DFT results

| Crystal | Symmetry | Case | Method | DOS within ~0.2 eV of EF [states/eV per atom] |
|---|---|---|---|---|
| rhombohedral Al₂Ti₃W₃ | R32, rhombohedral | (101̄0) facet, 6.1-Å-thick slab | HSEsol | 0.584 |